Simulation summary

When the reaction O-H* + Ti(NMe2)4 → O-Ti(NMe2)3* + HNMe2 (Ti(NMe2)4 = tetrakis(dimethylamido)titanium) on disordered RuO2 layer on Ru(0001), with 3.8 OH per nm² (a model of ruthenium's native oxide) (1.57 nm² cell, gas at 10 Pa) is calculated with transition-state theory on optB88-vdW//r2SCAN+rVV10 (remark: r2SCAN+rVV10 missed its lab check on sticking probabilities; a structure isn't fully relaxed; its electronic state is in doubt; one patch of a glass that a learned potential made), the log kb (base 10, backward reaction, s⁻¹) at 250 °C is 6.0 and the log10 γ (γ = reaction probability per collision) at 250 °C is 0.0.
We ran r2SCAN+rVV10 on the reaction Hf(NMe2)4 → C8H23HfN4* + H* (by C-H scission; Hf(NMe2)4 = tetrakis(dimethylamido)hafnium) at a full inhibitor layer of acetone (bound by acetone → C3H5O* + ½ H2; 4.7 per nm²) on clean tungsten (110) surface (slab cell with a surface area of 1.48 nm²) (remark: an unconfirmed saddle) and found that its transition-state Bader charge of the reacting W atom is 0.35 e, its transition-state Bader charge of the reacting C atom is 0.46 e and its transition-state Bader charge of the reacting H atom is -0.27 e.
We ran rev-vdW-DF2//r2SCAN+rVV10 on the reaction Mo(CO)6 → MoC6O6(NH2)* (in which the surface's Si-N bond parts, with what it took from the surface in brackets) at a full inhibitor layer of octylphosphonic acid (bound by OctPO3H2 + NH2* → PC8H18O3* + NH3; 4.3 per nm²) on amorphous Si3N4 with 4.3 NH2 and 4.3 NH per nm² (1.16 nm² cell) (remark: not checked against measurements; from a constrained structure, not a true saddle; its edge-sharing tetrahedra may be unusually reactive; one patch of a glass that a learned potential made; other bonds change too; the slab has a lower form) and found that its TS energy relative to separated reactants is 8.00 eV, its activation energy from the adsorbed state is 8.39 eV and its TS energy on the inhibited surface relative to that on the uninhibited surface, each at its best site is 6.97 eV.
When HfCl4 adsorbed on a full inhibitor layer of aniline (bound by aniline → C6H6N* + H*; 3.6 per nm²), less one molecule per cell, on bare Si-Co-Si-terminated CoSi2(111) surface (slab cell with a surface area of 1.10 nm²) is calculated with transition-state theory on r2SCAN+rVV10 (remark: not checked against measurements; with estimated vibrations), the Arrhenius desorption activation energy of the intact molecule at 250 °C is 1.20 eV, the log10 A (s⁻¹), molecular desorption, 250 °C is 16.9, the log10 k_des (k_des in s⁻¹) for desorption of the intact molecule at 150 °C is 2.6, the log10 k_des (k_des in s⁻¹) for desorption of the intact molecule at 250 °C is 5.4 and the log10 k_des (k_des in s⁻¹) for desorption of the intact molecule at 350 °C is 7.2.
When the reaction Ru(tmm)(CO)3 → RuC7H6O3* (in which the surface's O-H bond parts; Ru(tmm)(CO)3 = tricarbonyl(trimethylenemethane)ruthenium) at a full inhibitor layer of (dimethylamino)trimethylsilane (bound by SiMe3(NMe2) + H* → SiC3H9* + C2H7N; 2.8 per nm²), less one molecule per cell, on hydroxylated wurtzite ZnO(0001), with 5.6 bridging OH per nm² (1.44 nm² cell) is calculated with HSE06-D3(BJ)//r2SCAN+rVV10 (remark: not checked against measurements; the polar slab has an unscreened field), the TS energy relative to separated reactants is -0.16 eV and the activation energy from the adsorbed state is 0.70 eV.
When a full inhibitor layer of iodoethane (bound by EtI → C2H5* + I*) on clean molybdenum (110) surface (in-plane cell area 1.54 nm², areal density of 2.6 molecules/nm²) is calculated with rev-vdW-DF2//r2SCAN+rVV10 (remark: r2SCAN+rVV10 missed its lab check on layers' densities and losses), the mean ΔE_rxn per molecule is -3.35 eV.
When the reaction [C8H18O3P]* + Ru(tmm)(CO)3 → [C8H18O3P]Ru(tmm)(CO)2* + CO (Ru(tmm)(CO)3 = tricarbonyl(trimethylenemethane)ruthenium) at a full inhibitor layer of octylphosphonic acid (bound by OctPO3H2 + OH* → PC8H18O3* + H2O; 4.1 per nm²) on amorphous SiO2 film surface with an areal OH density of 4.1/nm² (1.45 nm² surface unit cell, gas-phase pressure of 10 Pa) is calculated with transition-state theory on r2SCAN+rVV10 (remark: not checked against measurements; from a constrained structure, not a true saddle; one patch of a glass that a learned potential made; the slab has a lower form; with estimated vibrations), the Arrhenius activation energy Ea with the adsorbed state as initial state, T = 250 °C is 4.36 eV, the log10 of the attempt frequency for reaction from the adsorbed state in s⁻¹ at 250 °C is 11.9, the log10 of the rate constant from the adsorbed state in s⁻¹ at 250 °C is -30.1 and the log10 γ (γ = reaction probability per collision) at 250 °C is -43.1.
When the reaction O-[C3H9Si]* + HfCl4 → O-HfCl3* + [C3H9Si]Cl at a full inhibitor layer of (dimethylamino)trimethylsilane (bound by SiMe3(NMe2) + H* → SiC3H9* + C2H7N; 3.3 per nm²) on Si0.5Ge0.5(100) surface in which each Si–Ge dimer has OH on Si and H on Ge, with the OH alternating between the two sides of the row (slab cell with a surface area of 1.22 nm²) is calculated with HSE06-D3(BJ)//r2SCAN+rVV10 (remark: not checked against measurements; one random arrangement of the alloy), the reaction energy from the separated reactants to the adsorbed products is 1.67 eV and the overall reaction energy, separated reactants to separated products is 0.00 eV.
We ran transition-state theory on optB88-vdW//r2SCAN+rVV10 on HfCl4 adsorbed on a full inhibitor layer of butylphosphonic acid (bound by BuPO3H2 → PC4H10O3* + ½ H2; 5.2 per nm²), less one molecule per cell, on bare TaN(100) (cubic, distorted) (1.54 nm² surface unit cell, gas-phase pressure of 10 Pa) (remark: not checked against measurements; its electronic state is in doubt; the adsorbed precursor has a lower state, perhaps behind a barrier; the ideal slab's distortion is peculiar to this cell; the reference layer relaxed to a lower form; with estimated vibrations) and found that its log10 θeq of the intact molecule at 250 °C, neglecting reactions is -6.3.
When the reaction C6H15OSi* + H2O → C6H16OSi + OH* at a full inhibitor layer of butyl(dimethylamino)dimethylsilane (bound by SiMe2(nBu)(NMe2) + H* → SiC6H15* + C2H7N; 2.5 per nm²) on amorphous HfO2 film surface with an areal OH density of 6.7/nm² (slab cell with a surface area of 1.19 nm²) is calculated with rev-vdW-DF2//r2SCAN+rVV10 (remark: r2SCAN+rVV10 missed its lab check on layers' densities and losses; crowded by its periodic images; one patch of a glass that a learned potential made), the activation energy from the adsorbed state is 0.60 eV and the TS energy relative to separated reactants is -0.31 eV.
When MoCl5 adsorbed on a full inhibitor layer of butanethiol (bound by BuSH → C4H9S* + ½ H2; 5.9 per nm²) on clean copper (100) surface (1.01 nm² surface unit cell, gas-phase pressure of 10 Pa) is calculated with transition-state theory on rev-vdW-DF2//r2SCAN+rVV10 (remark: not checked against measurements; each molecule is taken to wait as the bound ion; the adsorbed precursor is ionized, so this holds only at about one per cell; with estimated vibrations), the log10 θeq of the intact molecule at 400 °C, neglecting reactions is -5.4.
We ran r2SCAN+rVV10 on the reaction C6H6N* + H2 → aniline + H* at a full inhibitor layer of aniline (bound by aniline + OH* → C6H6N* + H2O; 2.7 per nm²) on amorphous MoO3 surface bearing 4.1 OH groups per square nanometer, a model of the native oxide on Mo metal (slab cell with a surface area of 1.46 nm²) (remark: a structure isn't fully relaxed; one patch of a glass that a learned potential made) and found that its transition-state Bader charge of the reacting Mo atom is 2.62 e and its transition-state Bader charge of the reacting N atom is -1.20 e.